Calculated properties

Task: estimate the DFT-PBEsol result for K₂LiInBr₂Cl₄ [#1].
Answer: bulk modulus 11 GPa

Task: estimate the DFT-r2SCAN result for Pt₃IrSi₂ [#8].
Answer: density 15.26 g/cm³, mean distance to the nearest neighbour 2.436 Å, lattice constant a 6.935 Å, lattice constant b 4.004 Å, lattice constant c 6.930 Å and β of the conventional cell 109.5 °

Task: estimate the SevenNet-l3i5 (machine-learned potential) result for PdAuSn₄ [#123].
Answer: lowest optical phonon at the zone centre (negative if imaginary) 23.69 cm⁻¹

Q: What does DFT-HSE06 give for Y₂NiN₂ [#139]?
A: The density of states within about 0.2 eV of the Fermi level is 0.042 states/eV per atom.

Task: estimate the HSE06+D3(BJ) result for MgAcGeBr [#166] (P = 1.5 GPa).
Answer: volume 28.2 Å³ per atom

Q: What does DFT (LDA) give for Al5P2AsSb2 [R3m] (remark: doubtful: it includes the strain energy of another functional's geometry)?
A: The formation energy is -0.32 eV per atom.

Q: What does DFT-PBEsol give for BaNi₂Si₂O₇ [#139] (remark: not the ground state)?
A: The net magnetic moment is 0.33 μB per atom.

Task: estimate the DFT-PBEsol result for Ta₃C₂Si [#194].
Answer: volume 12.6 Å³ per atom

Q: What does PBE0-1/3+SOC give for ordered In₀.₃₇₅Ga₀.₆₂₅P [#160]?
A: The calculated smallest direct gap is 2.841 eV.

Task: estimate the DFT-PBEsol result for W₂CSi [#25].
Answer: Poisson's ratio (Hill average) 0.336, longitudinal speed of sound in a polycrystal 5.452 km/s, transverse speed of sound in a polycrystal 2.711 km/s and elastic Debye temperature 386.1 K

Q: What does DFT-r2SCAN give for Nb4Ni [C2/m] (remark: without LO-TO splitting)?
A: The highest zone-center phonon frequency is 228 cm⁻¹.

Q: What does PET-OMAD-S (machine-learned potential) give for ZrSnS₂Se₂ [#44]?
A: The formation energy is -0.87 eV per atom.